Simulation summary

With r²SCAN, we obtain for Rb$_{2}$VOF$_{5}$ (space group No. 107) a Pugh's ratio B/G of 2.47, a speed of longitudinal sound waves of 2.94 km s⁻¹, a shear-wave speed c$_{s}$ of 1.51 km s⁻¹, an average sound velocity of 1.69 km s⁻¹, a Debye temperature of 195 K and a minimum phonon thermal conductivity of 0.50 W/(m·K).